LDA predicts that a bilayer of HfSSe (Se-Hf-S from the bottom) on SnS2 sliding from AbC AbC to AbC BcA stacking (sites lettered from the bottom, anions in capitals, strained to a common lattice) (remark: not checked against measurements) has a theoretical interlayer shear strength, sliding out of AbC AbC stacking of 578 MPa. r²SCAN+rVV10 gives the bilayer of MoSSe (Se-Mo-S from the bottom) over MoSSe (S-Mo-Se from the bottom) along the sliding path from AbA BcB to AbA CaC (under a normal load of 1 GPa, stacking sequence read from the bottom, uppercase = anion) (remark: not checked against measurements) an ideal interlayer shear strength of 560 MPa, a monolayer (1L) 2D stiffness C11 of 132.2 N/m and a monolayer (1L) 2D stiffness C12 of 31.5 N/m. optB86b-vdW predicts that an antiparallel bilayer of HfS2 sliding from AbC AcB to AbC BaC stacking (at -4% biaxial strain, sites lettered from the bottom, anions in capitals) (remark: not checked against measurements) has an ideal interlayer shear strength of 259 MPa. r²SCAN+rVV10 predicts that a bilayer of GaSe-type Ga2SSe (S-Ga-Ga-Se from the bottom) on GaSe sliding from AbbA BaaB to AbbA CbbC stacking (site order bottom to top, uppercase = anion, coherently strained layers) (remark: not checked against measurements; the shear stress is rough) has a peak interlayer shear stress (out of AbbA BaaB stacking) of 278 MPa.